Relaxed structures from a DFT study of the aqueous equilibrium [Sc(SO4)(H2O)5]⁺ + H2O ⇌ [Sc(SO4)(OH)(H2O)5] + H⁺; ligand, in any protonation state: sulfate

They can include metastable forms and fragments. Learned potentials proposed many of the starting structures.

A dissolved species (9 H, 9 O, 1 S and 1 Sc atoms, singlet), relaxed in B3LYP-D4 in a continuum of water:
20
pbc="F F F"
Sc -0.395 0.596 0.129
O 1.334 0.594 -1.006
S 2.549 -0.336 -1.074
O 3.479 0.186 -2.07
O 3.144 -0.357 0.286
O 2.042 -1.681 -1.438
O -1.966 -0.027 1.532
O -1.723 0.599 -1.616
O 1.007 0.223 1.769
O -0.718 2.462 0.41
O -0.405 -1.599 -0.343
H -2.676 0.588 1.778
H -2.358 -0.916 1.525
H -2.096 -0.22 -1.979
H -2.377 1.3 -1.766
H 0.78 -0.41 2.469
H 1.899 -0.042 1.408
H -1.409 3.135 0.386
H 0.465 -1.846 -0.758
H -0.576 -2.249 0.357

A dissolved species (11 H, 10 O, 1 S and 1 Sc atoms, singlet), relaxed in B3LYP-D4 in a continuum of water:
23
pbc="F F F"
Sc -0.497 0.19 -0.296
O -0.076 -1.737 0.549
S 1.171 -2.587 0.736
O 0.824 -3.768 1.524
O 1.655 -2.953 -0.62
O 2.18 -1.744 1.43
O 0.165 1.714 -1.882
O -1.026 2.264 0.504
O 0.557 -0.91 -1.915
O -2.203 -0.043 -1.204
O 1.48 0.693 0.63
O -1.553 0.018 1.729
H -1.037 2.39 1.467
H 1.066 -1.713 -1.622
H 1.547 1.412 1.276
H 0.928 2.27 -1.653
H -3.067 0.26 -0.895
H -2.47 0.323 1.82
H -0.515 2.325 -2.21
H -0.58 3.043 0.138
H -1.547 -0.92 1.982
H 1.887 -0.118 1.041
H 1.111 -0.409 -2.531

A dissolved species (7 H, 8 O, 1 S and 1 Sc atoms, singlet), relaxed in B3LYP-D4 in a continuum of water:
17
pbc="F F F"
Sc -0.243 -0.223 0.255
O -1.297 0.262 -1.553
S -1.236 1.781 -1.413
O -0.477 1.884 -0.09
O -2.573 2.343 -1.286
O -0.462 2.369 -2.497
O 1.755 -0.07 -0.746
O -1.692 -0.722 1.41
O 0.063 -2.288 -0.384
O 0.996 0.168 2.017
H 0.522 -2.523 -1.208
H 2.427 -0.759 -0.619
H -1.786 -1.129 2.28
H 1.836 0.652 1.958
H 2.231 0.776 -0.719
H -0.654 -2.932 -0.271
H 0.591 0.411 2.865

A dissolved species (11 H, 10 O, 1 S and 1 Sc atoms, singlet), relaxed in B3LYP-D4 in a continuum of water:
23
pbc="F F F"
Sc -0.449 0.223 -0.243
O -0.138 -1.736 0.591
S 1.055 -2.67 0.713
O 1.435 -3.073 -0.666
O 2.158 -1.898 1.342
O 0.672 -3.822 1.527
O 0.267 1.646 -1.908
O -0.737 2.373 0.483
O 0.372 -0.986 -1.925
O -2.248 0.098 -0.962
O 1.607 0.586 0.561
O -1.235 0.188 1.912
H -1.028 3.038 -0.161
H 0.946 -0.514 -2.548
H 1.743 1.292 1.211
H 0.827 2.395 -1.647
H -3.041 0.579 -0.692
H -2.13 0.513 2.099
H -0.434 2.026 -2.463
H -1.225 2.563 1.299
H -1.226 -0.749 2.171
H 1.971 -0.254 0.955
H 0.841 -1.818 -1.648

A dissolved species with 12 outer waters (33 H, 21 O, 1 S and 1 Sc atoms, singlet), relaxed in B3LYP-D4 in a continuum of water:
56
pbc="F F F"
Sc -0.032 0.043 -0.03
O 1.553 -0.533 -1.248
S 2.512 -1.713 -1.257
O 3.428 -1.529 -2.4
O 3.24 -1.728 0.022
O 1.705 -2.944 -1.426
O -1.587 -0.043 1.516
O -1.315 0.378 -1.694
O 1.395 -0.403 1.537
O 0.089 2.013 0.254
O -0.614 -2.083 -0.242
H -2.182 0.74 1.545
H -2.095 -0.882 1.649
H -1.618 -0.331 -2.333
H -1.926 1.155 -1.75
H 1.076 -0.591 2.457
H 2.154 -0.977 1.293
H 0.092 2.626 -0.511
H 0.094 -2.682 -0.563
H -1.146 -2.52 0.463
O 1.413 3.005 2.353
H 0.915 2.648 1.562
H 1.262 3.962 2.338
O -2.419 2.527 1.121
H -1.448 2.499 0.895
H -2.528 3.228 1.781
O 0.243 -2.918 -3.846
H 0.697 -3.018 -2.981
H 0.85 -2.327 -4.348
O -2.809 2.63 -1.584
H -3.698 2.743 -1.954
H -2.896 2.698 -0.603
O 2.208 -1.221 -4.891
H 1.901 -0.304 -4.963
H 2.685 -1.26 -4.031
O -0.268 3.693 -2.011
H -1.224 3.47 -1.979
H -0.226 4.644 -1.834
O -2.274 -2.621 1.825
H -3.117 -3.096 1.769
H -1.861 -2.873 2.692
O -2.02 -1.499 -3.415
H -2.67 -2.114 -3.043
H -1.202 -2.047 -3.571
O 0.024 -0.517 3.829
H -0.677 -0.222 3.213
H 0.333 0.312 4.281
O -0.917 -3.073 4.135
H -0.537 -2.166 4.205
H -1.459 -3.184 4.93
O 0.958 1.844 4.773
H 0.306 2.378 5.251
H 1.088 2.308 3.904
O 4.821 0.88 -2.668
H 4.341 0.033 -2.538
H 5.379 0.964 -1.88

A dissolved species with 12 outer waters (35 H, 22 O, 1 S and 1 Sc atoms, singlet), relaxed in B3LYP-D4 in a continuum of water:
59
pbc="F F F"
Sc 0.081 0.081 -0.756
O 0.652 -1.75 0.091
S 1.837 -2.651 0.308
O 2.254 -3.163 -1.019
O 2.922 -1.833 0.908
O 1.41 -3.733 1.204
O 0.536 1.682 -2.325
O -0.674 2.055 0.116
O 1.199 -0.972 -2.384
O -1.627 -0.37 -1.757
O 1.998 0.695 0.115
O -1.233 -0.37 1.035
H -1.619 2.14 -0.149
H 1.751 -0.486 -3.041
H 2.14 1.494 0.698
H 0.899 2.496 -1.908
H -1.576 -0.371 -2.724
H -2.118 0.018 1.098
H -0.291 1.996 -2.788
H -0.63 2.11 1.108
H -1.319 -1.324 1.252
H 2.501 -0.056 0.499
H 1.682 -1.785 -2.122
O -0.061 -4.384 -2.262
H -0.803 -3.873 -1.871
H 0.744 -3.997 -1.865
O -3.059 1.797 -1.196
H -3.988 1.684 -0.947
H -2.693 0.887 -1.393
O -1.834 -1.973 4.013
H -2.726 -1.6 4.073
H -1.8 -2.409 3.132
O 2.476 0.765 -4.057
H 2.188 0.714 -4.981
H 1.795 1.309 -3.602
O -2.19 -2.924 -1.107
H -2.041 -1.966 -1.356
H -3.076 -3.149 -1.427
O 0.097 0.04 4.167
H 0.959 -0.36 3.903
H -0.576 -0.674 4.074
O -0.21 2.275 2.748
H -0.146 1.431 3.282
H -0.695 2.908 3.297
O 2.585 -0.972 3.512
H 3.243 -0.272 3.636
H 2.714 -1.281 2.585
O -1.725 2.578 -3.478
H -2.352 2.458 -2.727
H -1.685 3.534 -3.629
O -1.464 -3.186 1.538
H -0.519 -3.43 1.462
H -1.802 -3.188 0.609
O 2.246 2.888 1.611
H 1.41 2.765 2.117
H 1.997 3.486 0.877
O 1.102 3.928 -0.759
H 0.812 4.806 -1.048
H 0.304 3.482 -0.39
